Relaxed structures from a DFT study of a Si dangling bond (backed by three C) near the interface of nitrided SiO2 on the polar faces of 4H-SiC

They can include metastable forms and reference structures, such as a clean host or a free molecule. Learned potentials proposed many of the starting structures, and made any amorphous part.

A reaction's end (C83H3N13O62Si122, charge +1, net moment 1 μB), relaxed in r2SCAN:
283
Lattice="11.0972 0 0 -0.4268 11.089 0 -0.4669 -0.38 26.8402" pbc="T T T"
C 7.987 0.703 0.547
C 2.028 2.06 0.717
C 3.29 7.288 0.694
C 0.212 7.949 0.687
C 10.132 2.94 0.798
C 6.343 6.515 0.756
N 5.008 1.378 0.924
C 1.218 5.058 0.865
N 8.377 8.787 0.887
N 5.408 9.566 0.866
N 2.452 10.25 0.942
N 10.546 10.972 0.898
N 7.097 3.608 0.972
N 4.196 4.285 0.973
N 9.254 5.825 1.006
Si 9.732 1.136 1.308
Si 5.031 7.853 1.279
Si 1.997 8.551 1.33
Si 10.049 9.289 1.293
Si 7.106 10.008 1.252
Si 1.579 0.325 1.36
Si 6.683 1.903 1.351
Si 3.76 2.589 1.361
Si 0.766 3.333 1.425
Si 8.779 4.136 1.429
Si 5.845 4.777 1.434
Si 2.947 5.515 1.425
Si 8.052 7.077 1.401
Si 4.142 10.758 1.359
Si -0.155 6.25 1.465
C 9.687 1.134 3.214
C 6.712 1.857 3.244
C 4.997 7.773 3.198
C 1.996 8.497 3.229
C 10.129 9.239 3.21
C 7.132 10.029 3.185
C 4.145 10.733 3.249
C 1.581 0.378 3.251
C 3.716 2.592 3.26
C 0.748 3.334 3.293
C 8.834 4.088 3.299
C 5.858 4.828 3.302
C 2.885 5.564 3.295
C -0.116 6.288 3.318
C 7.983 7.057 3.278
Si 8.841 10.487 3.841
Si 6.279 0.14 3.874
Si 3.29 0.87 3.888
Si 0.303 1.605 3.882
Si 8.41 2.353 3.886
Si 5.429 3.09 3.896
Si 2.456 3.829 3.91
Si 10.55 4.561 3.919
Si 7.56 5.329 3.918
Si 4.586 6.063 3.901
Si 1.594 6.787 3.904
Si 9.693 7.539 3.901
Si 6.702 8.298 3.855
Si 3.714 9.006 3.859
Si 0.725 9.738 3.869
C 6.279 0.138 5.78
C 3.293 0.874 5.786
C 0.304 1.608 5.778
C 8.415 2.351 5.783
C 5.435 3.094 5.788
C 2.451 3.834 5.798
C 10.552 4.569 5.802
C 7.561 5.324 5.802
C 4.583 6.063 5.793
C 1.591 6.791 5.798
C 9.692 7.537 5.792
C 6.698 8.282 5.769
C 3.715 9.004 5.772
C 0.731 9.736 5.772
C 8.84 10.48 5.753
Si 1.585 0.371 6.392
Si 9.693 1.111 6.386
Si 6.71 1.86 6.408
Si 3.731 2.6 6.405
Si 0.739 3.336 6.403
Si 8.836 4.084 6.4
Si 5.855 4.824 6.414
Si 2.879 5.563 6.41
Si -0.124 6.304 6.404
Si 7.982 7.05 6.41
Si 4.998 7.784 6.409
Si 2.011 8.513 6.414
Si 10.121 9.258 6.402
Si 7.132 9.999 6.397
Si 4.144 10.73 6.404
C 1.588 0.367 8.279
C 9.694 1.106 8.272
C 6.709 1.864 8.304
C 3.736 2.604 8.29
C 0.74 3.339 8.292
C 8.831 4.089 8.279
C 5.851 4.822 8.31
C 2.881 5.563 8.296
C -0.129 6.31 8.288
C 7.985 7.045 8.311
C 4.996 7.779 8.308
C 2.01 8.513 8.32
C 10.123 9.261 8.304
C 7.131 9.996 8.299
C 4.143 10.729 8.309
Si -0.113 -0.103 8.925
Si 7.99 0.632 8.923
Si 5.001 1.368 8.932
Si 2.038 2.081 8.884
Si 10.098 2.84 8.862
Si 7.135 3.594 8.929
Si 4.148 4.327 8.941
Si 1.167 5.097 8.887
Si 9.272 5.804 8.922
Si 6.275 6.547 8.935
Si 3.292 7.281 8.949
Si 0.297 8.024 8.942
Si 8.416 8.774 8.928
Si 5.423 9.497 8.936
Si 2.434 10.237 8.946
C 10.091 2.839 10.719
C -0.105 -0.094 10.84
C 7.993 0.639 10.827
C 4.997 1.369 10.835
C 2.048 2.071 10.752
C 7.142 3.6 10.832
C 1.169 5.109 10.759
C 9.277 5.801 10.835
C 6.278 6.546 10.841
C 8.418 8.781 10.832
C 5.417 9.487 10.845
C 4.15 4.33 10.858
C 3.284 7.273 10.866
C 0.285 8.02 10.863
C 2.427 10.232 10.866
Si 0.736 3.336 11.155
Si 9.713 1.147 11.43
Si 6.703 1.876 11.439
Si 8.868 4.063 11.436
Si 7.993 7.048 11.417
Si 7.122 10.006 11.436
Si 1.595 0.397 11.496
Si 3.708 2.602 11.461
Si 5.867 4.822 11.474
Si 2.851 5.542 11.487
Si -0.117 6.279 11.477
Si 4.991 7.756 11.483
Si 1.992 8.5 11.485
Si 10.122 9.285 11.461
Si 4.144 10.731 11.458
C 0.738 3.333 12.883
C 9.733 1.175 13.337
C 6.688 1.887 13.314
C 8.008 7.052 13.3
C 7.115 10.025 13.33
C 3.692 2.613 13.377
C 8.905 4.05 13.37
C 5.906 4.834 13.397
C 2.83 5.505 13.433
C 4.967 7.723 13.428
C 1.974 8.489 13.381
C 10.114 9.311 13.394
C 4.141 10.716 13.354
C 1.595 0.418 13.5
C -0.123 6.255 13.475
Si 6.255 0.168 13.948
Si 0.365 1.841 13.906
Si 8.409 2.355 13.933
Si 2.219 3.736 13.897
Si -0.371 4.374 13.915
Si 7.658 5.32 13.921
Si 9.688 7.574 13.893
Si 6.698 8.277 13.919
Si 3.691 8.995 13.934
Si 8.807 10.569 13.932
Si 3.339 0.891 14.013
Si 5.425 3.127 13.996
Si 4.555 5.959 14.066
Si 1.585 6.736 14.084
Si 0.727 9.749 14.065
C 0.74 3.3 15.208
O 7.937 5.458 15.548
O 3.643 0.967 15.639
O 8.407 2.168 15.574
O 3.506 8.953 15.564
O 8.552 10.7 15.584
N 6.305 0.403 15.695
O 4.552 5.679 15.707
N 9.383 7.849 15.72
H 8.475 8.351 15.717
N 5.385 3.103 15.759
N 0.746 9.417 15.823
N 1.646 6.8 15.867
Si 7.925 0.738 16.204
Si 5.062 1.463 16.304
H 0.726 3.268 16.297
Si 2.165 8.433 16.299
Si 8.959 6.259 16.486
O 10.375 5.485 16.646
Si 5.008 4.49 16.743
Si -0.566 8.842 16.766
Si 0.643 6.258 17.182
O 6.121 5.171 17.724
O 0.001 7.668 17.711
O 7.928 0.838 17.781
O 3.911 3.926 17.836
O 8.203 6.772 17.776
O 2.58 8.4 17.833
O 4.912 1.516 17.919
O 9.781 9.727 17.864
O 1.149 5.651 18.609
Si 6.844 6.345 18.562
O 5.937 7.677 18.707
Si 3.995 2.585 18.764
O 0.248 0.694 18.886
O 2.511 1.983 18.963
Si 7.599 0.379 19.291
O 5.997 10.343 19.324
O 2.029 10.414 19.336
Si 9.997 10.503 19.279
Si 2.447 8.854 19.37
Si 1.715 0.748 19.59
O 8.966 -0.275 19.812
Si 5.513 8.844 19.763
O 7.426 5.807 19.956
Si 0.669 6.364 20.042
O 3.921 8.784 20.009
O 7.404 1.736 20.134
O 10.129 6.2 20.106
O 1.399 7.834 20.082
O 4.62 2.803 20.224
O -0.383 9.822 20.592
Si 8.799 5.509 20.77
O 8.919 3.883 20.864
O 1.452 0.853 21.196
O 6.214 8.455 21.154
Si 7.907 2.704 21.349
O 1.188 5.648 21.397
Si 5.119 2.613 21.75
O 6.538 3.386 21.903
Si 0.219 10.68 21.864
O 5.437 1.071 22.156
O 8.579 6.134 22.23
O 7.606 10.412 22.173
O 8.636 1.828 22.5
Si 6.604 9.203 22.521
O 10.53 0.07 22.788
O 3.972 3.117 22.751
O 1.261 9.892 22.818
Si 8.968 0.326 23.017
Si 1.292 5.782 23.007
O 5.31 9.812 23.263
O 2.345 6.925 23.441
Si 5.278 0.241 23.541
Si 7.729 6.599 23.506
O 7.33 8.149 23.459
O 1.829 4.373 23.555
O 6.402 5.686 23.667
O -0.103 6.13 23.73
O 3.715 0.227 23.869
Si 3.181 3.657 24.044
Si 2.042 10.352 24.174
O 8.618 0.007 24.58
O 4.595 7.307 24.68
O 6.137 0.876 24.779
O 4.201 4.67 24.782
Si 5.299 5.851 24.828
O 8.636 6.53 24.819
Si 3 7.519 24.788
O 2.59 9.055 24.941
O 1.506 0.124 25.135
O 2.647 2.527 25.069
Si 10.129 6.049 25.098
O -0.055 2.152 25.206
O 8.271 2.368 25.346
Si 7.598 0.869 25.518
O 9.989 4.465 25.457
Si 1.421 1.648 25.683
Si 9.736 2.909 25.819
O 2.535 6.695 26.116
O -0.281 7.144 26.117
O 6.133 5.86 26.206
H 0.796 4.684 26.615

A reaction's end (C83H3N13O62Si122, charge +1, net moment 1 μB), relaxed in HSE06:
283
Lattice="11.0972 0 0 -0.4268 11.089 0 -0.4669 -0.38 26.8402" pbc="T T T"
C 7.992 0.7 0.563
C 2.034 2.061 0.733
C 3.292 7.29 0.705
C 0.209 7.944 0.695
C 10.133 2.938 0.82
C 6.34 6.517 0.765
N 5.01 1.376 0.95
C 1.218 5.059 0.886
N 8.377 8.786 0.911
N 5.409 9.565 0.893
N 10.548 10.969 0.921
N 7.099 3.607 0.995
N 4.198 4.284 0.997
N 9.252 5.823 1.031
N 2.454 10.249 0.965
Si 9.734 1.133 1.327
Si 5.03 7.854 1.304
Si 1.995 8.549 1.346
Si 10.049 9.287 1.312
Si 7.107 10.007 1.274
Si 1.581 0.323 1.377
Si 6.685 1.902 1.37
Si 3.764 2.588 1.383
Si 0.769 3.332 1.443
Si 2.949 5.516 1.443
Si 8.05 7.076 1.42
Si 4.143 10.757 1.384
Si 8.779 4.135 1.451
Si 5.846 4.777 1.454
Si -0.157 6.249 1.484
C 9.687 1.133 3.229
C 4.996 7.773 3.216
C 1.995 8.496 3.243
C 10.129 9.238 3.224
C 7.132 10.029 3.201
C 1.581 0.378 3.266
C 6.714 1.856 3.259
C 3.716 2.591 3.277
C 0.75 3.333 3.309
C 8.834 4.087 3.317
C 5.859 4.828 3.319
C 2.885 5.564 3.31
C -0.117 6.287 3.335
C 7.981 7.057 3.294
C 4.145 10.733 3.268
Si 6.279 0.14 3.888
Si 3.29 0.869 3.902
Si 0.303 1.604 3.894
Si 8.41 2.352 3.899
Si 5.43 3.089 3.908
Si 2.457 3.829 3.923
Si 10.551 4.56 3.932
Si 7.56 5.328 3.931
Si 4.586 6.063 3.915
Si 1.594 6.786 3.917
Si 9.692 7.538 3.914
Si 6.701 8.298 3.869
Si 3.712 9.005 3.873
Si 0.725 9.738 3.881
Si 8.841 10.486 3.854
C 6.278 0.138 5.79
C 3.293 0.873 5.796
C 0.303 1.607 5.786
C 8.415 2.35 5.792
C 5.435 3.093 5.797
C 2.45 3.834 5.806
C 10.552 4.568 5.811
C 7.56 5.324 5.812
C 4.583 6.063 5.802
C 1.59 6.791 5.807
C 9.69 7.537 5.801
C 6.697 8.283 5.778
C 3.713 9.004 5.781
C 0.73 9.736 5.78
C 8.839 10.479 5.761
Si 1.584 0.37 6.396
Si 9.693 1.109 6.391
Si 6.709 1.86 6.414
Si 3.73 2.6 6.41
Si 0.739 3.335 6.409
Si 8.835 4.083 6.404
Si 5.854 4.823 6.42
Si 2.879 5.563 6.415
Si -0.125 6.304 6.408
Si 7.981 7.05 6.416
Si 4.997 7.784 6.416
Si 2.01 8.513 6.42
Si 10.12 9.258 6.408
Si 7.131 9.999 6.404
Si 4.143 10.729 6.411
C 1.587 0.365 8.28
C 9.693 1.105 8.273
C 6.708 1.864 8.307
C 3.736 2.604 8.292
C 0.739 3.338 8.295
C 8.829 4.089 8.28
C 5.85 4.822 8.312
C 2.88 5.563 8.297
C -0.13 6.31 8.289
C 7.983 7.045 8.314
C 4.995 7.778 8.311
C 2.008 8.512 8.323
C 10.122 9.261 8.306
C 7.129 9.996 8.301
C 4.141 10.728 8.311
Si -0.114 -0.104 8.925
Si 7.989 0.632 8.922
Si 5 1.367 8.932
Si 2.038 2.079 8.881
Si 10.095 2.839 8.858
Si 7.133 3.594 8.929
Si 4.146 4.327 8.942
Si 1.166 5.098 8.884
Si 9.271 5.804 8.922
Si 6.273 6.547 8.935
Si 3.29 7.28 8.949
Si 0.295 8.023 8.942
Si 8.415 8.774 8.927
Si 5.421 9.496 8.936
Si 2.432 10.237 8.947
C 2.048 2.069 10.745
C 10.088 2.837 10.711
C -0.107 -0.094 10.836
C 7.991 0.639 10.822
C 4.995 1.368 10.83
C 7.14 3.6 10.827
C 1.168 5.111 10.752
C 9.276 5.8 10.83
C 6.276 6.546 10.837
C 8.416 8.782 10.827
C 5.414 9.486 10.841
C 4.148 4.33 10.854
C 3.281 7.272 10.861
C 0.282 8.02 10.859
C 2.425 10.231 10.862
Si 0.734 3.336 11.135
Si 9.711 1.147 11.421
Si 6.701 1.876 11.43
Si 8.867 4.062 11.428
Si 7.991 7.048 11.407
Si 7.119 10.006 11.427
Si 4.141 10.73 11.45
Si 1.593 0.398 11.491
Si 3.707 2.602 11.453
Si 5.865 4.822 11.468
Si 2.849 5.542 11.482
Si -0.119 6.279 11.472
Si 4.989 7.755 11.478
Si 1.989 8.498 11.476
Si 10.119 9.285 11.453
C 0.736 3.333 12.861
C 9.732 1.175 13.325
C 6.685 1.889 13.303
C 8.007 7.052 13.287
C 7.11 10.026 13.317
C 4.137 10.715 13.342
C 3.689 2.615 13.365
C 8.906 4.049 13.356
C 5.906 4.833 13.388
C 2.827 5.502 13.424
C 4.964 7.72 13.417
C 1.971 8.486 13.37
C 10.109 9.312 13.381
C 1.592 0.418 13.486
C -0.126 6.254 13.463
Si 6.251 0.17 13.933
Si 0.363 1.842 13.883
Si 8.407 2.353 13.918
Si 2.213 3.735 13.877
Si -0.372 4.372 13.895
Si 7.66 5.32 13.905
Si 9.687 7.574 13.88
Si 6.696 8.276 13.898
Si 3.687 8.993 13.921
Si 8.801 10.569 13.918
Si 3.337 0.893 13.997
Si 5.421 3.127 13.985
Si 0.723 9.748 14.047
Si 4.553 5.956 14.055
Si 1.582 6.734 14.074
C 0.737 3.297 15.178
O 7.948 5.461 15.528
O 3.499 8.951 15.547
O 3.642 0.97 15.62
O 8.404 2.166 15.556
O 8.54 10.699 15.566
N 6.299 0.409 15.677
N 5.379 3.104 15.746
O 4.549 5.67 15.694
N 9.383 7.85 15.703
H 8.477 8.349 15.7
N 0.739 9.413 15.798
N 1.643 6.801 15.855
Si 7.918 0.74 16.183
Si 5.056 1.467 16.286
H 0.723 3.262 16.266
Si 2.154 8.436 16.276
Si 8.967 6.259 16.467
O 10.38 5.485 16.627
Si 5.01 4.488 16.733
Si -0.566 8.84 16.746
Si 0.641 6.261 17.171
O 6.125 5.175 17.705
O -0.006 7.666 17.691
O 7.92 0.839 17.759
O 3.926 3.926 17.837
O 8.208 6.765 17.755
O 2.554 8.428 17.812
O 9.804 9.733 17.849
O 4.905 1.517 17.899
Si 6.855 6.34 18.547
O 1.142 5.658 18.599
O 5.955 7.673 18.702
Si 3.999 2.58 18.756
O 0.26 0.696 18.869
O 2.515 1.984 18.952
Si 7.604 0.373 19.267
O 6.008 10.335 19.301
Si 10.009 10.509 19.263
Si 2.445 8.86 19.353
O 2.038 10.421 19.355
Si 1.718 0.754 19.585
Si 5.518 8.842 19.745
O 8.974 -0.274 19.781
O 7.44 5.801 19.936
Si 0.67 6.368 20.035
O 3.926 8.774 19.97
O 7.408 1.723 20.119
O 10.134 6.191 20.108
O 1.398 7.838 20.062
O 4.616 2.778 20.221
O -0.378 9.844 20.587
O 8.919 3.869 20.843
Si 8.803 5.494 20.761
O 6.2 8.47 21.147
O 1.442 0.876 21.185
Si 7.907 2.692 21.331
O 1.187 5.671 21.398
Si 5.122 2.605 21.747
O 6.54 3.379 21.878
Si 0.219 10.703 21.859
O 5.444 1.072 22.173
O 8.574 6.099 22.226
O 7.631 10.398 22.166
O 8.627 1.822 22.489
Si 6.616 9.202 22.512
O 10.532 0.086 22.786
O 3.986 3.116 22.752
O 1.264 9.926 22.815
Si 8.969 0.327 23.013
Si 1.293 5.779 23.009
O 5.341 9.819 23.273
O 7.342 8.133 23.429
O 1.842 4.366 23.526
Si 7.736 6.586 23.5
O 2.337 6.921 23.459
Si 5.294 0.24 23.556
O 6.408 5.684 23.69
O -0.093 6.109 23.753
O 3.734 0.215 23.885
Si 3.187 3.659 24.037
Si 2.045 10.362 24.177
O 8.615 0.011 24.573
O 4.588 7.309 24.671
O 6.146 0.874 24.796
O 4.199 4.677 24.778
Si 5.295 5.857 24.837
O 8.647 6.533 24.811
Si 2.996 7.522 24.798
O 2.571 9.054 24.936
O 1.519 0.139 25.142
O 2.647 2.54 25.07
Si 10.131 6.045 25.115
O -0.045 2.165 25.232
O 8.284 2.36 25.366
Si 7.607 0.865 25.529
O 9.983 4.469 25.489
Si 1.431 1.659 25.696
Si 9.742 2.91 25.844
O 2.554 6.714 26.14
O -0.291 7.138 26.143
O 6.104 5.875 26.226
H 0.791 4.686 26.637
